Computed values

| Compound | Symmetry | System | Functional | Remark | Defect formation energy [eV] |
|---|---|---|---|---|---|
| Ta5W2VC8 | Cm | neutral C vacancy (next to 3 Ta and 3 W), 48-atom cell, from the pure elements | r²SCAN+SOC | - | -0.09 |
| monoclinic ordered In₀.₃₇₅Ga₀.₆₂₅N | Pm, No. 6 | neutral In-site vacancy (site 2 of 3), 32-atom supercell, referenced to the pure elements | r²SCAN+D3(BJ)-ATM | doubtful: it includes the strain energy of another functional's geometry | 6.08 |
| orthorhombic lithium sulfide | Pnma, No. 62 | neutral Li-site vacancy (4-fold site), 48-atom supercell, Li-rich conditions | HSE06 | doubtful: it includes the strain energy of another functional's geometry | 3.78 |
| tetragonal ordered Hf₀.₅Ti₀.₅NiCuGa | P4̄m2, No. 115 | neutral Hf-site vacancy, 32-atom supercell, referenced to the pure elements | PBEsol | - | 0.96 |
| Zn2CdTe3 | Cmc21 | neutral H interstitial, 36-atom cell, from the pure elements | r²SCAN+D3(BJ) | doubtful: it includes the strain energy of another functional's geometry | 1.97 |
| orthorhombic silica | Cmc2₁, No. 36 | neutral O-site vacancy (site 1 of 5), 24-atom supercell, O-rich conditions | HSE06 | - | 5.17 |
| IrInO4 | P2/c | neutral In vacancy, 24-atom cell, from the pure elements | rev-vdW-DF2 | doubtful: it includes the strain energy of another functional's geometry | 4.38 |
| cubic LaRu₄Y | F4̄3m, No. 216 | neutral Y-site vacancy, 24-atom supercell, referenced to the pure elements | r²SCAN+SOC | - | 2.73 |